First-principles data

Task: estimate the HISS result for rhombohedral KRb2BiF6 [R3, rhombohedral] (remark: doubtful: it includes the strain energy of another functional's geometry).
Answer: ΔH_mix relative to Rb3BiF6 (R3) and K3BiF6 (R3) 0.968 meV/atom